DFT results

HSE06 predicts that the point defect Ir_{In} in bixbyite indium sesquioxide (charge +2, spin 1, on the In site with 6 O at a mean 2.18 Å, about Ci symmetry, nucleus: In with 6 O at 2.12 to 2.28 Å, 3.37 Å from the atom with the most spin, mean of 2 alike) (remark: the isotropic part lacks core polarization) has a principal ¹¹⁵In hyperfine value (smallest in size) of -9.19 MHz, a principal ¹¹⁵In hyperfine value (middle in size) of -10.2 MHz and a principal ¹¹⁵In hyperfine value (largest in size) of -10.4 MHz.